Compound & Symmetry & Case & Method & Vacuum work function [eV] \\
\hline
YPtPdIn & F-43m, cubic & (110) slab, 7.1 Å thick & HSE06 & 3.72 \\
Sr$_{3}$Ni$_{3}$Ga$_{4}$ & R3m, rhombohedral & (11-20) slab, 20.5 Å thick & HSE06 & 2.92 \\